{"formula": "ScCd2CsTe4", "sg": "P3m1, No. 156", "xc": "HSE", "calculated least direct gap [eV]": 2.05}
{"formula": "NaMo2O4", "sg": "P-1", "xc": "r²SCAN+U", "calculated least direct gap [eV]": 1.47}
{"formula": "OsBiO4", "sg": "C2/c, No. 15", "xc": "HSE", "calculated least direct gap [eV]": 1.59, "density [g/cm³]": 10.03}
{"formula": "TiCs2S3", "sg": "C2/m, No. 12", "xc": "HSE", "calculated least direct gap [eV]": 2.56}
{"formula": "AlInSe2", "sg": "I4/mcm, No. 140", "xc": "HSE", "calculated least direct gap [eV]": 0.32}
{"formula": "VTa3O6", "sg": "P-1, No. 2", "xc": "GGA-PBE", "calculated least direct gap [eV]": 0.40}
{"formula": "BaCdAu2(CN)6", "sg": "C2/m", "xc": "r²SCAN", "calculated least direct gap [eV]": 3.05}
{"formula": "AcCs3Cl6", "sg": "R-3c, No. 167", "xc": "GGA-PBE", "calculated least direct gap [eV]": 5.20}
{"formula": "MgCu2GeSe4", "sg": "I-4, No. 82", "xc": "HSE", "calculated least direct gap [eV]": 1.30}
{"formula": "LaSeI", "sg": "P63/mmc, No. 194", "xc": "HSEsol", "calculated least direct gap [eV]": 0.99, "density [g/cm³]": 6.70}
{"formula": "Sn2Mg7S11", "sg": "Immm, No. 71", "xc": "r²SCAN", "calculated least direct gap [eV]": 0.81}
{"formula": "Rb2PtF6", "sg": "P-3m1", "xc": "r²SCAN", "calculated least direct gap [eV]": 3.25}
{"formula": "AlSi2As", "sg": "I-42d, No. 122", "xc": "r²SCAN+rVV10", "calculated least direct gap [eV]": 0.87}
{"formula": "CdTlI3", "sg": "Pnma, No. 62", "xc": "HSEsol", "calculated least direct gap [eV]": 2.92, "calculated band gap with spin-orbit coupling [eV]": 2.55, "density [g/cm³]": 6.50, "energy above competing phases [meV/atom]": 3}
{"formula": "SbNS2Cl6", "sg": "Immm, No. 71", "xc": "HSE", "calculated least direct gap [eV]": 2.62}
{"formula": "Ta2ZnSr3O9", "sg": "P-3m1, No. 164", "xc": "HSE", "calculated least direct gap [eV]": 5.28}